Simulation summary

* Rb4Au3Br in Im-3m, #229, gap: G0W0, wavelength: 589, thickness: 500: r2SCAN with spin-orbit coupling, by independent particles and with the shift to G0W0's gap polarization anisotropy of the absorption onset with spin-orbit coupling 0.00 eV, α at 589 nm with spin–orbit interaction 0 per μm, maximum theoretical photovoltaic efficiency of a 500 nm thick absorber layer including spin-orbit coupling 6.8 %, electronic part of the relative permittivity at the IPA level with spin-orbit effects 4.41, SOC-corrected Abbe value 8.8
* orthorhombic perovskite SrTcO3 in Pnma, #62: r²SCAN modulus of rigidity 80 GPa, modulus of elasticity in tension 210 GPa
* SrHo2PtO5 in P4/mbm: r²SCAN modulus of rigidity 51.8 GPa, modulus of elasticity in tension 140 GPa
* CuAu-type MgIn, (100) slab: r²SCAN work function Φ 3.92 eV
* HfTaCP in Pnnm, #58: PBEsol V/N 13.9 Å³ per atom
* KCuS2 in P4/mbm: r²SCAN V/N 22.9 Å³ per atom
* Cr2TiV2O10 in Pc: r2SCAN+U density 4.58 g/cc, signed distance to the hull of all other phases (positive above) 51 meV atom⁻¹
* Sr4Ti5Si4O22 in C2/m, #12: HSE06 calculated minimum vertical gap between the valence and conduction bands 3.58 eV, bandgap calculated with spin–orbit coupling (SOC) 3.58 eV
* TiNb3Te3I5 in Cm: r2SCAN+rVV10 bulk modulus B 28 GPa
* CaNb2O6 in P-3: HSE06, on the structure from r2SCAN, of the electrons alone, at long wavelengths birefringence Δn calculated with HSE06 0.361, n_HSE06 1.983; vs measured: CaNb2O6 (fersmite, Pbcn): refractive index = 2.18 (single crystal, greatest principal value)
* ZrNbFeCoSnTe in R3m, #160: r2SCAN+rVV10 net magnetization 0.00 μB per atom
* Ca4TlPb3 in P4/mmm, #123: r²SCAN chroma 27, b* value 27, lowest principal plasma energy 6.13 eV, middle principal plasma frequency normalised by the highest 1, plasmonic figure of merit −ε′/ε″ at 800 nm 2.66, polarised reflectance contrast ΔR at 800 nm 0 points
* LaAsO4 (lanthanum arsenate) in I41/amd, #141, temperature: 300: Boltzmann equation in r2SCAN orientation-averaged phonon thermal conductivity at room temperature from r²SCAN Boltzmann transport calculations 9.21 W/m·K, lowest directional κL at room temperature (r2SCAN, phonon BTE) 7.95 W/m·K, ratio of κL in the most conductive direction to that in the least conductive at room temperature (Boltzmann transport, r²SCAN) 1.47, average phonon broadening relative to mode frequency at room temperature from the BTE with the r2SCAN functional 1.34 %, off-diagonal fraction κOD/κL at room temperature (BTE, r2SCAN) 3.33 %
* CuTa2O6 (copper(II) tantalate) in Pbcn, #60: r²SCAN formation enthalpy -2.53 eV per atom
* Fe2NiBe2Ga in P4/mmm, #123: r²SCAN maximum local magnetic moment 2.60 μB, spontaneous magnetization 0.00 T, absolute spin polarisation at the Fermi level 0.00 %, lowest energy among non-FM spin configurations, referenced to FM -37 meV per magnetic atom
* NaMoO3 in P-1, #2: r²SCAN bulk modulus B 78 GPa